Simulation summary

a-Sb31Ge20Sn6Te43; r²SCAN with HSE06's shift (remark: a learned potential made the glass); refractive index at 1550 nm 5.396
amorphous Si58B28Li14 oxide; r2SCAN (remark: a learned potential made the glass); static dielectric constant 4.14
amorphous 57.5Ta2O5–42.5BaO (mol%); r2SCAN (remark: a learned potential made the glass); static dielectric constant 16.6
amorphous Sb40Se54S6; r²SCAN with HSE06's shift (remark: a learned potential made the glass); refractive index at 1550 nm 3.262
Ti69Al19Zr12 metallic glass; r2SCAN (remark: a learned potential made the glass); density 4.605 g/cm³; mean coordination 12.1; mean bond length 2.918 Å; formation energy -0.0516 eV/atom
amorphous 44.2Y2O3–22.5Ta2O5–23.3HfO2–10SrO (mol%); r²SCAN+rVV10 (remark: a learned potential made the glass); density 6.727 g/cm³; Young's modulus 105 GPa; mean coordination of the cations 6.36; mean bond length 2.210 Å; formation energy -3.60 eV/atom
a-Ge19S63Se18; r²SCAN+rVV10 (remark: a learned potential made the glass); density 2.887 g/cm³; Young's modulus 12.4 GPa; mean coordination 2.38; mean bond length 2.219 Å; formation energy -0.116 eV/atom
amorphous As27Se73; r²SCAN+rVV10 (remark: a learned potential made the glass); density 4.368 g/cm³; Young's modulus 13.6 GPa; mean coordination 2.27; mean bond length 2.408 Å; formation energy 0.00662 eV/atom
a-As47Sb11.5Se41.5; a learned potential; density 4.568 g/cm³; number density 33.55 atoms/nm³; mean coordination 2.617
amorphous 65HfO2–35ZrO2 (mol%); r²SCAN with HSE06's shift (remark: a learned potential made the glass); theoretical Tauc gap 5.27 eV; refractive index at 633 nm 2.120
amorphous 29.9In2O3–35SiO2–16.1Ga2O3–19SnO2 (mol%); r2SCAN (remark: a learned potential made the glass); static dielectric constant 11.1
amorphous 91.3SiO2–5.4Al2O3–3.3P2O5 (mol%); r2SCAN (remark: a learned potential made the glass); static dielectric constant 3.98